Calculated properties

At the HSE06 hybrid DFT level, NaLiMnBr2Cl2 (Pm) shows a polycrystalline transverse sound velocity of 1.892 km/s and a Debye temperature ΘD from the average sound velocity of 215.6 K.
According to SevenNet-l3i5 (machine-learned potential), Ni₂PtAgCu₄ (Pmm2) has a polycrystalline transverse sound velocity of 2.025 km/s and a Debye temperature ΘD from the average sound velocity of 290.3 K.
According to PET-MAD-S 1.6 (machine-learned potential), Cs₄CuAgAs₂ (C2/m) has a polycrystalline transverse sound velocity of 1.206 km/s and a Debye temperature ΘD from the average sound velocity of 121.6 K.
At the MACE-MPA-0 (machine-learned potential) level, FeCoNi₈ (P4/m) shows a polycrystalline transverse sound velocity of 3.382 km/s and a Debye temperature ΘD from the average sound velocity of 504.6 K.
At the MACE-MPA-0 (machine-learned potential) level, ordered ZrMoSi₀.₅Ge₀.₅ (P2₁/m) shows a polycrystalline transverse sound velocity of 3.617 km/s and a Debye temperature ΘD from the average sound velocity of 463.4 K.
At the r2SCAN meta-GGA level, Ca4Ir4Ga2SiGe (I4mm) shows a polycrystalline transverse sound velocity of 2.531 km/s and a Debye temperature ΘD from the average sound velocity of 304.9 K.
At the r2SCAN meta-GGA level, ordered ZnSi₀.₅Ge₀.₅P₂ (I-4) shows a polycrystalline transverse sound velocity of 3.887 km/s and a Debye temperature ΘD from the average sound velocity of 477.3 K.
At the PET-OMAD-S (machine-learned potential) level, Ba8SiGeBr8 (P-1) shows a polycrystalline transverse sound velocity of 1.252 km/s and a Debye temperature ΘD from the average sound velocity of 119.1 K.
According to PET-OMat-S (machine-learned potential), CdZn3SeS2Te (Imm2) has a polycrystalline transverse sound velocity of 2.195 km/s and a Debye temperature ΘD from the average sound velocity of 250.6 K.
At the r2SCAN meta-GGA level, YScZr₆Cu₄ (I4mm) shows a polycrystalline transverse sound velocity of 2.518 km/s and a Debye temperature ΘD from the average sound velocity of 309.6 K.
According to HISS, Cs₂Ca₂H₂ClF₃ (Fmmm) has a polycrystalline transverse sound velocity of 2.585 km/s and a Debye temperature ΘD from the average sound velocity of 308.4 K.
According to MACE-MPA-0 (machine-learned potential), Zr₈Sn₂C₄SbAs (Imm2) has a polycrystalline transverse sound velocity of 3.475 km/s and a Debye temperature ΘD from the average sound velocity of 443.4 K.
At the SevenNet-l3i5 (machine-learned potential) level, CuAg₃Zn₂Si₂Te₈ (C2) shows a polycrystalline transverse sound velocity of 1.599 km/s and a Debye temperature ΘD from the average sound velocity of 172.3 K.
According to DFT (PBEsol), ScAlTa2O8 (Cmmm) has a polycrystalline transverse sound velocity of 3.903 km/s and a Debye temperature ΘD from the average sound velocity of 581.7 K.
At the PET-OMAD-S (machine-learned potential) level, LaY₃Hf₃ (Amm2) shows a polycrystalline transverse sound velocity of 1.553 km/s and a Debye temperature ΘD from the average sound velocity of 173.0 K.
According to PET-OMat-S (machine-learned potential), ordered Cs₀.₅Rb₀.₅HBrCl (C2) has a polycrystalline transverse sound velocity of 1.250 km/s and a Debye temperature ΘD from the average sound velocity of 129.8 K.